[G0W0 with spin-orbit coupling] trigonal ZnB3N3Te in #147: calculated band gap Eg = 1.95 eV
[r2SCAN+rVV10] tetragonal ordered Hg0.5Zn0.5Sn0.75Ge0.25P2 in #81: volume per atom = 23.0 Å³ per atom